Calculated properties

Ni<sub>4</sub>AgCuSn<sub>2</sub> (R-3m, rhombohedral)
functional: PBEsol
electronic density of states near the Fermi level (within about 0.2 eV): 0.525 states/eV per atom